First-principles data

B2 TiRh by TASK (remark: not checked against measurements; the lattice has imaginary phonons at 295 K in one or more functionals) → ballistic conductance per area (across the (001) plane) 1.37 ×10¹⁵ S/m², ballistic conductance per area (across the (110) plane) 1.40 ×10¹⁵ S/m², ballistic conductance per area (across the (111) plane) 1.42 ×10¹⁵ S/m², ballistic conductance per area (mean over all planes) 1.40 ×10¹⁵ S/m²
eta2-CuAl by DFT-r2SCAN (remark: not checked against measurements) → ballistic conductance per area (across the (001) plane) 0.620 ×10¹⁵ S/m², ballistic conductance per area (across the (100) plane) 0.552 ×10¹⁵ S/m², ballistic conductance per area (across the (010) plane) 0.629 ×10¹⁵ S/m², ballistic conductance per area (across the (110) plane) 0.628 ×10¹⁵ S/m², ballistic conductance per area (across the (101) plane) 0.584 ×10¹⁵ S/m², ballistic conductance per area (across the (011) plane) 0.660 ×10¹⁵ S/m²
tetragonal Mo5Si3 (space group I4/mcm) by TASK (remark: not checked against measurements) → ballistic conductance per area (across the (001) plane) 0.428 ×10¹⁵ S/m², ballistic conductance per area (across the (100) plane) 0.495 ×10¹⁵ S/m², ballistic conductance per area (across the (110) plane) 0.462 ×10¹⁵ S/m², ballistic conductance per area (across the (101) plane) 0.444 ×10¹⁵ S/m², ballistic conductance per area (across the (111) plane) 0.452 ×10¹⁵ S/m², ballistic conductance per area (mean over all planes) 0.467 ×10¹⁵ S/m²
TaPt3 (space group Pmmn), r2SCAN structure, axes a < c < b by DFT-r2SCAN → ballistic conductance per area (across the (111) plane) 0.472 ×10¹⁵ S/m²
Ir3Ge7-type Mo3Sb7, structure optimized with r2SCAN by DFT-PBEsol → ballistic conductance per area (across the (001) plane) 0.317 ×10¹⁵ S/m², ballistic conductance per area (across the (110) plane) 0.329 ×10¹⁵ S/m², ballistic conductance per area (across the (111) plane) 0.333 ×10¹⁵ S/m²
ZrAu4 (space group Pnma), structure optimized with r2SCAN, axes chosen so that c > a > b by r2SCAN with spin–orbit coupling → ballistic conductance per area (across the (111) plane) 0.373 ×10¹⁵ S/m²
CaPd2P2 (space group I4/mmm) by DFT-PBEsol (remark: not checked against measurements) → ballistic conductance per area (across the (001) plane) 0.676 ×10¹⁵ S/m², ballistic conductance per area (across the (100) plane) 0.501 ×10¹⁵ S/m², ballistic conductance per area (across the (110) plane) 0.516 ×10¹⁵ S/m², ballistic conductance per area (across the (101) plane) 0.546 ×10¹⁵ S/m², ballistic conductance per area (across the (111) plane) 0.529 ×10¹⁵ S/m², ballistic conductance per area (mean over all planes) 0.580 ×10¹⁵ S/m²
L12 ScIr3 (space group Pm-3m), r2SCAN structure by DFT-HSE06 → ballistic conductance per area (across the (001) plane) 1.04 ×10¹⁵ S/m², ballistic conductance per area (across the (110) plane) 1.02 ×10¹⁵ S/m², ballistic conductance per area (across the (111) plane) 1.03 ×10¹⁵ S/m²
AlB2-type LuB2, structure optimized with r2SCAN by LAK → ballistic conductance per area (across the (0001) plane) 0.608 ×10¹⁵ S/m², ballistic conductance per area (across the (10-10) plane) 0.681 ×10¹⁵ S/m², ballistic conductance per area (across the (11-20) plane) 0.678 ×10¹⁵ S/m², ballistic conductance per area (across the (10-11) plane) 0.668 ×10¹⁵ S/m²
C15 Laves phase BaPd2 (space group Fd-3m), r2SCAN structure by DFT-HSE06 → ballistic conductance per area (across the (001) plane) 0.134 ×10¹⁵ S/m², ballistic conductance per area (across the (110) plane) 0.136 ×10¹⁵ S/m², ballistic conductance per area (across the (111) plane) 0.142 ×10¹⁵ S/m²
YPd (space group Cmcm) by r2SCAN with spin–orbit coupling (remark: not checked against measurements) → ballistic conductance per area (across the (001) plane) 0.725 ×10¹⁵ S/m², ballistic conductance per area (across the (100) plane) 0.563 ×10¹⁵ S/m², ballistic conductance per area (across the (010) plane) 0.402 ×10¹⁵ S/m², ballistic conductance per area (across the (110) plane) 0.566 ×10¹⁵ S/m², ballistic conductance per area (across the (101) plane) 0.680 ×10¹⁵ S/m², ballistic conductance per area (across the (011) plane) 0.683 ×10¹⁵ S/m²
alpha-MoSi2 (space group I4/mmm), r2SCAN structure by DFT-PBEsol → ballistic conductance per area (across the (001) plane) 0.139 ×10¹⁵ S/m², ballistic conductance per area (across the (100) plane) 0.117 ×10¹⁵ S/m², ballistic conductance per area (across the (110) plane) 0.121 ×10¹⁵ S/m², ballistic conductance per area (across the (101) plane) 0.139 ×10¹⁵ S/m², ballistic conductance per area (across the (111) plane) 0.133 ×10¹⁵ S/m²
CaAuBi (space group F-43m), r2SCAN structure by LAK (remark: without dispersion, so weakly bound layers or chains may lie too far apart) → ballistic conductance per area (across the (001) plane) 0.0556 ×10¹⁵ S/m², ballistic conductance per area (across the (110) plane) 0.0552 ×10¹⁵ S/m², ballistic conductance per area (across the (111) plane) 0.0526 ×10¹⁵ S/m²
NaAuGe (space group Imm2), structure optimized with r2SCAN, axes chosen so that c > b > a by DFT-PBEsol → ballistic conductance per area (across the (111) plane) 0.437 ×10¹⁵ S/m²
Sc3OsC4 (space group Immm), structure optimized with r2SCAN, axes chosen so that c > b > a by DFT-PBEsol → ballistic conductance per area (across the (001) plane) 0.204 ×10¹⁵ S/m², ballistic conductance per area (across the (100) plane) 0.322 ×10¹⁵ S/m², ballistic conductance per area (across the (010) plane) 0.665 ×10¹⁵ S/m², ballistic conductance per area (across the (110) plane) 0.480 ×10¹⁵ S/m², ballistic conductance per area (across the (101) plane) 0.321 ×10¹⁵ S/m², ballistic conductance per area (across the (011) plane) 0.631 ×10¹⁵ S/m²
AuTe2I (space group Pmma), relaxed using the r2SCAN functional, b the shortest axis and a the longest by DFT-HSE06 (remark: without dispersion, so weakly bound layers or chains may lie too far apart; its Fermi surface is small, so slight doping could change this greatly) → ballistic conductance per area (across the (111) plane) 0.0207 ×10¹⁵ S/m²
V2C (space group Pbcn), r2SCAN structure, axes a < c < b by LAK → ballistic conductance per area (across the (001) plane) 0.405 ×10¹⁵ S/m², ballistic conductance per area (across the (100) plane) 0.393 ×10¹⁵ S/m², ballistic conductance per area (across the (010) plane) 0.298 ×10¹⁵ S/m², ballistic conductance per area (across the (110) plane) 0.364 ×10¹⁵ S/m², ballistic conductance per area (across the (101) plane) 0.403 ×10¹⁵ S/m², ballistic conductance per area (across the (011) plane) 0.358 ×10¹⁵ S/m²
YZn3 (space group Pnma), r2SCAN structure, axes b < a < c by DFT-PBEsol → ballistic conductance per area (across the (001) plane) 0.335 ×10¹⁵ S/m², ballistic conductance per area (across the (100) plane) 0.417 ×10¹⁵ S/m², ballistic conductance per area (across the (010) plane) 0.487 ×10¹⁵ S/m², ballistic conductance per area (across the (110) plane) 0.468 ×10¹⁵ S/m², ballistic conductance per area (across the (101) plane) 0.428 ×10¹⁵ S/m², ballistic conductance per area (across the (011) plane) 0.474 ×10¹⁵ S/m²
MgAg2Cd (space group Fm-3m) by RPBE (remark: not checked against measurements) → ballistic conductance per area (across the (001) plane) 0.773 ×10¹⁵ S/m², ballistic conductance per area (across the (110) plane) 0.755 ×10¹⁵ S/m², ballistic conductance per area (across the (111) plane) 0.793 ×10¹⁵ S/m², ballistic conductance per area (mean over all planes) 0.772 ×10¹⁵ S/m²
YIrGe2 (space group Immm), structure optimized with r2SCAN, axes chosen so that c > b > a by DFT-PBEsol → ballistic conductance per area (across the (001) plane) 0.187 ×10¹⁵ S/m², ballistic conductance per area (across the (100) plane) 0.429 ×10¹⁵ S/m², ballistic conductance per area (across the (010) plane) 0.200 ×10¹⁵ S/m², ballistic conductance per area (across the (110) plane) 0.406 ×10¹⁵ S/m², ballistic conductance per area (across the (101) plane) 0.423 ×10¹⁵ S/m², ballistic conductance per area (across the (011) plane) 0.199 ×10¹⁵ S/m²
Zr5CuBi3 (space group P63/mcm), structure optimized with r2SCAN by r2SCAN with spin–orbit coupling → ballistic conductance per area (across the (0001) plane) 0.440 ×10¹⁵ S/m², ballistic conductance per area (across the (10-10) plane) 0.198 ×10¹⁵ S/m², ballistic conductance per area (across the (11-20) plane) 0.202 ×10¹⁵ S/m², ballistic conductance per area (across the (10-11) plane) 0.378 ×10¹⁵ S/m²
YCo2Si2 (space group I4/mmm), r2SCAN structure by DFT-PBEsol → ballistic conductance per area (across the (001) plane) 0.610 ×10¹⁵ S/m², ballistic conductance per area (across the (100) plane) 0.486 ×10¹⁵ S/m², ballistic conductance per area (across the (110) plane) 0.483 ×10¹⁵ S/m², ballistic conductance per area (across the (101) plane) 0.515 ×10¹⁵ S/m², ballistic conductance per area (across the (111) plane) 0.505 ×10¹⁵ S/m²
ZrMoSi (space group Pnma), structure optimized with r2SCAN, axes chosen so that c > a > b by DFT-HSE06 → ballistic conductance per area (across the (001) plane) 0.319 ×10¹⁵ S/m², ballistic conductance per area (across the (100) plane) 0.350 ×10¹⁵ S/m², ballistic conductance per area (across the (010) plane) 0.267 ×10¹⁵ S/m², ballistic conductance per area (across the (110) plane) 0.279 ×10¹⁵ S/m², ballistic conductance per area (across the (101) plane) 0.333 ×10¹⁵ S/m², ballistic conductance per area (across the (011) plane) 0.269 ×10¹⁵ S/m²
C49 ZrSi2 by DFT-HSE06 (remark: not checked against measurements) → ballistic conductance per area (across the (111) plane) 0.341 ×10¹⁵ S/m², ballistic conductance per area (mean over all planes) 0.310 ×10¹⁵ S/m²